Simulation summary

1. ordered Fe3Sn0.5Ge0.5 (P4/mmm): hybrid DFT (HSE06) theoretical band gap 0.00 eV
2. t-Se: r2SCANh theoretical band gap 1.58 eV; vs experiment: band gap 1.74 eV (hexagonal, 300 K)
3. zircon ScVO4: DFT (r2SCAN) mean lattice thermal conductivity at 300 K 4.325 W/(m K), lattice thermal conductivity across the c axis at 300 K 4.433 W/(m K), lattice thermal conductivity along the c axis at 300 K 4.109 W/(m K), mean lattice thermal conductivity at 300 K with a single isotope of each element 4.329 W/(m K)
4. L12 VIr3: DFT (r2SCAN) Poisson's ratio (Hill average) 0.229, longitudinal speed of sound in a polycrystal 5.926 km/s, transverse speed of sound in a polycrystal 3.513 km/s, elastic Debye temperature 481.9 K
5. AlB2As3 (I-4m2), under 10 GPa pressure: Hartree-Fock theoretical band gap 6.78 eV
6. LaYO2 (R-3m): DFT (PBEsol) bulk modulus 102 GPa
7. SrCaPt2Ga (Imm2), ε_biax = -1% in the (010) plane: hybrid DFT (HSE06) density of states within about 0.2 eV of the Fermi level 0.284 states/eV per atom, energy relative to the unstrained cell 2.149 meV/atom, mean in-plane stress, positive in tension -1.508 GPa
8. SnGe5S2Te4 (Cm), uniaxially strained by +2% along [100]: PET-MAD-S 1.6 (machine-learned potential) energy relative to the unstrained cell 1.468 meV/atom, uniaxial stress, positive in tension 0.679 GPa
9. VMnAl2 (F-43m), -3% uniaxial strain along [110], other dimensions held: HISS (remark: doubtful: the gap is so narrow that the bands may be crossed or inverted) theoretical smallest direct gap 0.613 eV
10. ordered Hf0.5Ti0.5Au (P4mm): optPBE-vdW volume 18.5 Å³ per atom
11. Sr2Ag6AlGa3 (P-6m2): MACE-MPA-0 (machine-learned potential) formation energy -0.25 eV per atom
12. In2GaP2As (I-4m2), ε_biax = +1.5% in the (001) plane: hybrid DFT (HSE06) theoretical band gap 1.18 eV